{"formula": "Au2 Ba1 Cd1 Zn1", "sg": "#22", "xc": "optPBE-vdW", "density of states within about 0.4 eV of the Fermi level [states/eV per atom]": 0.443}
{"formula": "Ge4 Mo1 Nb1 Ti6", "sg": "#12", "xc": "PBEsol", "density of states within about 0.4 eV of the Fermi level [states/eV per atom]": 0.713, "shear modulus (Hill average) [GPa]": 64.71, "Young's modulus (Hill average) [GPa]": 170.2, "Poisson's ratio (Hill average)": 0.315, "longitudinal speed of sound in a polycrystal [km/s]": 5.894, "transverse speed of sound in a polycrystal [km/s]": 3.062}
{"formula": "MnRh2Al3", "sg": "P4/mmm", "xc": "HSE06", "density of states within about 0.4 eV of the Fermi level [states/eV per atom]": 0.250, "spin polarisation near the Fermi level [%]": -29.79, "largest spin moment on one atom [μB]": 3.667}
{"formula": "Co4 Mn1 Sc1", "sg": "#216", "xc": "GAM", "density of states within about 0.4 eV of the Fermi level [states/eV per atom]": 1.042, "spin polarisation near the Fermi level [%]": -67.00, "largest spin moment on one atom [μB]": 3.810}
{"formula": "Al1 Hf1 In3 V2", "sg": "#42", "xc": "LDA", "density of states within about 0.4 eV of the Fermi level [states/eV per atom]": 0.655}
{"formula": "Ti3Ta3Al2C4", "sg": "P-3m1", "xc": "optB88-vdW", "density of states within about 0.4 eV of the Fermi level [states/eV per atom]": 0.315}
{"formula": "Sn4Ge7Si", "sg": "P3m1", "xc": "PBEsol", "density of states within about 0.4 eV of the Fermi level [states/eV per atom]": 0.174, "shear modulus (Hill average) [GPa]": 28.34, "Young's modulus (Hill average) [GPa]": 72.81, "elastic constant C11 [GPa]": 90.60, "elastic constant C12 [GPa]": 41.42, "elastic constant C13 [GPa]": 31.13}
{"formula": "Mo1 Se8 Ti1 W2", "sg": "#25", "case": "+2.25% shear strain between [010] and [100]", "xc": "MS-B86bl", "density of states within about 0.4 eV of the Fermi level [states/eV per atom]": 0.321}
{"formula": "Sn1 Ta1 V1", "sg": "#74", "xc": "LDA", "density of states within about 0.4 eV of the Fermi level [states/eV per atom]": 0.869}
{"formula": "C1 Ge5", "sg": "#44", "xc": "revTPSS", "density of states within about 0.4 eV of the Fermi level [states/eV per atom]": 0.080}
{"formula": "Pt1 S3 Se5 Sn2 W1", "sg": "#6", "xc": "rev-vdW-DF2", "density of states within about 0.4 eV of the Fermi level [states/eV per atom]": 0.325}
{"formula": "Cu1 Ga1 Zr4", "sg": "#97", "xc": "PBEsol", "density of states within about 0.4 eV of the Fermi level [states/eV per atom]": 1.054}
{"formula": "Nb1 O4 V1", "sg": "#35", "xc": "PBEsol", "density of states within about 0.4 eV of the Fermi level [states/eV per atom]": 0.525, "spin polarisation near the Fermi level [%]": 74.47, "largest spin moment on one atom [μB]": 1.264}
{"formula": "As1 B2 Ga2 N2 Sb1", "sg": "#8", "xc": "optB88-vdW", "density of states within about 0.4 eV of the Fermi level [states/eV per atom]": 0.083}
{"formula": "Mo1 Nb1 S8 Ta2", "sg": "#25", "xc": "LDA", "density of states within about 0.4 eV of the Fermi level [states/eV per atom]": 0.570}
{"formula": "C4 Si2 Ta1 Ti5", "sg": "#156", "xc": "AM05", "density of states within about 0.4 eV of the Fermi level [states/eV per atom]": 0.308}
{"formula": "Ti3AlN2 MAX phase", "xc": "r²SCAN", "density of states within about 0.4 eV of the Fermi level [states/eV per atom]": 0.440}
{"formula": "Co2 Cr1 Ni2", "sg": "#12", "xc": "rVV10", "remark": "doubtful", "density of states within about 0.4 eV of the Fermi level [states/eV per atom]": 1.382, "spin polarisation near the Fermi level [%]": -34.17, "largest spin moment on one atom [μB]": 1.338}
{"formula": "Al2 Co2 Mo1 Ni1", "sg": "#107", "xc": "PBEsol", "density of states within about 0.4 eV of the Fermi level [states/eV per atom]": 0.690, "spin polarisation near the Fermi level [%]": 3.19, "shear modulus (Hill average) [GPa]": 97.35, "Young's modulus (Hill average) [GPa]": 253.1, "highest zone-centre vibration of the computed cell [cm⁻¹]": 407.0, "largest spin moment on one atom [μB]": 0.412}
{"formula": "Hf2ZrSnSe8", "sg": "C2/m", "xc": "vdW-DF", "density of states within about 0.4 eV of the Fermi level [states/eV per atom]": 0.207}
{"formula": "Zr3Ti2NbN6", "sg": "P3m1", "xc": "PBEsol", "density of states within about 0.4 eV of the Fermi level [states/eV per atom]": 0.383, "shear modulus (Hill average) [GPa]": 167.4, "Young's modulus (Hill average) [GPa]": 420.0, "elastic constant C11 [GPa]": 486.3, "elastic constant C12 [GPa]": 158.4, "elastic constant C13 [GPa]": 203.6}
{"formula": "Cu1 Pd1 Pt2", "sg": "#123", "xc": "HSE06", "remark": "doubtful", "density of states within about 0.4 eV of the Fermi level [states/eV per atom]": 0.603, "energy of mixing from Pd3Cu and Pt3Cu in the Pm-3m structure [meV/atom]": 7.464}
{"formula": "In4 N3 Sb1", "sg": "#215", "xc": "HSE06", "density of states within about 0.4 eV of the Fermi level [states/eV per atom]": 0.260}
{"formula": "Ti4Ta4SiGe3", "sg": "Amm2", "case": "+2.4% biaxial strain in the (100) plane", "xc": "r²SCAN-L", "density of states within about 0.4 eV of the Fermi level [states/eV per atom]": 0.642, "energy relative to the unstrained cell [meV/atom]": 19.67, "mean in-plane stress, positive in tension [GPa]": 8.042}